PET-OMat-S (machine-learned potential) predicts that hexagonal FeB2 in P6/mmm has a lowest optical phonon at the zone centre (negative if imaginary) of 180.8 cm⁻¹. PET-OMat-S (machine-learned potential) predicts that CdHgZnS3 in Pmm2 has a lowest optical phonon at the zone centre (negative if imaginary) of 26.78 cm⁻¹, a mean lattice thermal conductivity at 300 K of 2.014 W/(m K) and a mean lattice thermal conductivity at 300 K with a single isotope of each element of 2.043 W/(m K). SCAN+rVV10 predicts that cubic Zr3AlC in Pm-3m has a formation energy of -0.61 eV/atom. DFT (PBEsol) gives cubic Ti6InPb in Pm-3 (remark: without LO-TO splitting) a highest zone-center phonon of 313 cm-1. rVV10 gives ScSnSbTe4 in R3m (-1% uniaxial strain along [0001]) (remark: without LO-TO splitting) a highest zone-center phonon of 211 cm-1. DFT (PBEsol) gives tetragonal V5Mo2 in I4/mmm (under 5 GPa pressure) a lowest optical phonon at the zone centre (negative if imaginary) of 51.09 cm⁻¹. WC gives tetragonal YHfCu4 in P4/mmm a formation energy of -0.13 eV/atom. HISS+SOC predicts that rhombohedral Pb3GeO8 in R-3 has a calculated band gap of 1.55 eV. HSE06 hybrid DFT predicts that monoclinic Co2SbAsO2 in P21 has a formation energy of -0.54 eV/atom. DFT-LDA gives Heusler VFe2Al a density of states within about 0.2 eV of the Fermi level of 0.124 states/eV per atom. PET-OMat-S (machine-learned potential) predicts that hexagonal Zr4RuAlC2 in P-6m2 has a formation energy of -0.59 eV/atom. r2SCAN meta-GGA gives orthorhombic CrAu2 in Fmmm a formation energy of -0.11 eV/atom.